Simulation summary

Formula; Space group; Case; Method; Result; measured
Na2Ba3Zr(PO4)4; P-3; -; HSE06; "HSE06 maximum zone-center phonon frequency without the non-analytical term correction 1204 cm^-1; integrated molar absorption coefficient of the strongest IR line at the HSE06 level 7146 km/mol per formula unit; ΣI_IR/V (all modes, HSE06) 52.19 km/mol per Å³; fraction of the total IR intensity in the strongest line (HSE06) 34 %; frequency ω of the mode with the highest IR intensity at the HSE06 level 963 cm^-1"; -
anatase hafnium dioxide; I4_1/amd, tetragonal; -; r2SCAN; "ρ 8.32 g/cc; energy relative to competing phases 33 meV atom⁻¹; E_coh per atom 7.78 eV/atom"; "HfO2 (monoclinic, P21/c): cohesive energy = 7.81 eV per atom (atomization enthalpy at 298 K, thermochemical cycle); HfO2 (tetragonal, P42/nmc): density = 10.01 g/cm³ (high-temperature phase)"
scandium molybdenum carbide (ScMoC2); R-3m, rhombohedral; -; r2SCAN; "ρ 6.18 g/cc; energy relative to competing phases 1 meV atom⁻¹; E_coh per atom 6.68 eV/atom; DOS at EF 0.46 per eV per atom"; -
ordered Hg0.5Zn0.5Te; P-4m2, tetragonal; -; r²SCAN's bands fitted to HSE06's (with spin-orbit coupling); input bandgap (HSE06+SOC) 0.60 eV; -
lanthanum tantalum vanadium oxide (La3TaV2O12); C2/c, monoclinic; -; HSE06; calculated bandgap energy 4.80 eV; -
KAl2GeAs; P2_1/c, monoclinic; -; r²SCAN+rVV10; "shear modulus of elasticity 32 GPa; Young's modulus of elasticity 78 GPa"; -
Bi2PTe3IBr2; P31m, trigonal; -; rev-vdW-DF2; net spin moment 0.00 Bohr magnetons per atom; -
MgGa6Al5Nb3O24; Cm, monoclinic; -; HSE06; calculated smallest valence-to-conduction band separation at the same k-point 2.03 eV; -
BaSnW2O8; P21; -; HSE06; calculated bandgap energy 4.04 eV; -
CaCu2Ga8 intermetallic; I4/mmm, tetragonal; (101)-oriented surface; r2SCAN; surface energy σ 0.89 J m⁻²; -
MgZr3Ni8 intermetallic; R3m, rhombohedral; -; r2SCAN; atomic volume 13.5 Å^3/atom; -
molybdenum silicide (MoSi); P-6m2, hexagonal; -; r2SCAN; "r.m.s. velocity on the Fermi surface 4.80 10⁵ m/s; plasma frequency along the a axis 3.75 eV; b-axis plasma frequency 3.75 eV; c-axis plasma energy ħω_p 4.11 eV"; -
chromium dioxide (CrO2); Pbcn, orthorhombic; -; r²SCAN+rVV10; "spectral width of the hyperbolic region 0.00 eV; chroma C* 3; L* 51; a* (CIE 1976 L*a*b*) -3; yellowness (b*) 0.0; solar absorptivity of a planar surface 68 %"; -
yttrium orthoferrite (YFeO3); R3c, rhombohedral; -; r²SCANh; calculated bandgap energy 3.41 eV; YFeO3 (Pnma): band gap = 2.6 eV (n-type)
sodium trisulfide (Na2S3); C2, monoclinic; -; r²SCAN+rVV10; atomic volume 21.6 Å^3/atom; -
Ag2CuAsS4; I-4; -; r2SCAN; "r2SCAN-BTE κl ∥ a at room temperature 0.50 W/m·K; κL along b at room temperature (r2SCAN, phonon BTE) 0.50 W/m·K; lattice thermal conductivity along [001] at room temperature obtained by solving the BTE with r2SCAN force constants 0.45 W/m·K; mean free path above which phonons carry half of the heat at room temperature (Boltzmann transport, r²SCAN) 3.3 nm; Tr(κL)/3 of the isotopically pure material at room temperature (BTE, r2SCAN functional) 0.48 W/m·K; relative weight of four-phonon processes in the scattering of heat-conducting phonons at room temperature (r2SCAN Boltzmann transport) 35.0 %"; -
rock-salt ScN; Fm-3m; -; r2SCAN; ΔEf -2.18 eV/atom; formation enthalpy = -284.5 kJ/mol (single crystal, 298 K)
GeCOF6; P1, triclinic; -; the Bethe-Salpeter equation for an X-ray absorption spectrum (on r²SCAN's bands); C K-edge XANES first-peak cross section (BSE) 9.40 Mb; -
ordered Ga0.5Al0.5N; P3m1, trigonal; -; HSE06; ΔEf -1.03 eV/atom; -
vanadium boride (V3B7); P6/m, hexagonal; -; r2SCAN; "ρ 4.73 g/cc; energy relative to competing phases 26 meV atom⁻¹; E_coh per atom 6.41 eV/atom; DOS at EF 0.27 per eV per atom"; -
HfZrCl8; C2; -; r²SCAN+rVV10; bulk modulus B 18 GPa; -
Be2Si3CN4; Cmc2_1, orthorhombic; -; HSE06; calculated bandgap energy 4.36 eV; -
CdGa2GeAs4; Pmn21; -; r²SCAN+rVV10; ΔEf -0.27 eV/atom; -
La3GaO6; Cmc21; -; r2SCAN; ΔEf -3.34 eV/atom; -